compound, space group, theory, result
Co4Ir, I4/m, r²SCAN, Co 3d contribution to N(EF) in states per eV per Co atom 0.66; Ir 5d contribution to N(EF) in states per eV per Ir atom 0.50
lithium nickel tin oxide (LiNiSnO4), Imma, r2SCAN+U shifted to the HSE06 gap, refractive index in the long-wavelength limit 2.12; ε_inf 4.51; refractive index at 589 nm 2.37; long-wavelength birefringence 0.233; optical birefringence at 589 nm 0.184; absorption threshold for vertical transitions at α = 1 μm⁻¹ 2.38 eV